With HSE06, we obtain for TcTl₂Cl₆ [Fm-3m] a calculated least direct gap of 3.21 eV.
With HSE06+D3, we obtain for GaNd₃O₆ [Cmc2₁] (remark: 4f levels left out) a calculated least direct gap of 5.59 eV.